| compound | space group | system | functional | result |
|---|---|---|---|---|
| Fd-3m Si(110) on Cmce BaSiN2(010) | - | - | r2SCAN+rVV10 | work of separation 0.523 J/m²; d_min (film–substrate) 3.59 angstrom; interface dipole 3.18 eV |
| Fe13Ge3 | Pm-3m, No. 221 | (111) slab | r²SCAN | E_surf 2.14 J/m² |